Simulation summary

Formula	Case	Theory	Remark	Result
Si(100)-(2×1), with one Cl on each dimer atom	surface Si atom (bonded to Cl and 2 Si, and to Cl of the adsorbate; 1.6 Å below the adsorbate-free surface's top heavy atom) beside reacted Cl2 (split into 2 × Cl (on Si)), coverage 0.85 per nm²	PBEsol ΔSCF on r2SCAN+rVV10 geometries	other products may be lower	Si 2p3/2 BE (vs. E<sub>vac</sub> of the adsorbate-free surface, one-point calibration to experiment) 106.85 eV; Si 2p3/2 relative binding energy (substrate line set to zero) 1.84 eV
amorphous SiO<sub>2</sub> surface with OH at an areal density of 4.1 nm⁻²	Si atom (in a molecule with no bond to the surface; bonded to H and 3 N) of intact adsorbed SiH(NMe2)3, adsorption density 0.69 nm⁻²	HSE06 ΔSCF on r2SCAN+rVV10 geometries	its lab check passed, but had no case like this; one small patch, and a learned potential made the glass; the surface is metastable, as it has a lower form	Si 2p3/2 BE (vs. E<sub>vac</sub> of the adsorbate-free surface, one-point calibration to experiment) 106.79 eV; Si 2p3/2 relative binding energy (substrate line set to zero) -2.12 eV
bare NiSi (010) substrate (Pnma axes, b < a, c)	Si atom (in SiH2; bonded to 2 H, and to 2 Ni of the surface; one of 2 alike) of reacted Si2H6 (split into H4Si2 (on Ni) and 2 × H (on Si)), adsorption density 0.89 nm⁻²	PBEsol ΔSCF on r2SCAN+rVV10 geometries	its lab check passed, but had no case like this; the thin slab distorts; the surface is metastable, as it has a lower form; other products may be lower	silicon 2p3/2 electron binding energy below the Fermi level after calibration against a single experimental peak 99.30 eV; Si 2p3/2 relative binding energy (substrate line set to zero) -0.46 eV
amorphous Si<sub>3</sub>N<sub>4</sub> surface with 4.3 NH<sub>2</sub> and 4.3 NH groups per nm²	surface Si atom (bonded to 4 N; 2.6 Å below the surface's top heavy atom; one of 12 alike)	HSE06 ΔSCF on r2SCAN+rVV10 geometries	its lab check passed, but had no case like this; one small patch, and a learned potential made the glass; the surface is metastable, as it has a lower form	Si 2p3/2 ionization potential (IP, relative to vacuum, aligned to one experimental line) 105.43 eV; Si 2p3/2 relative binding energy (substrate line set to zero) 0.16 eV
uncovered (111) face of CoSi<sub>2</sub> with a terminal silicon–cobalt–silicon trilayer	surface Si atom (bonded to 3 Co and 3 Si, and to Ta of the adsorbate; level with the adsorbate-free surface's top heavy atom) beside intact adsorbed TaCl5, adsorption density 0.91 nm⁻²	RPBE ΔSCF on r2SCAN+rVV10 geometries	its lab check passed, but had no case like this; at best metastable, as a reacted form is lower	silicon 2p3/2 electron binding energy below the Fermi level after calibration against a single experimental peak 98.78 eV; Si 2p3/2 relative binding energy (substrate line set to zero) -0.71 eV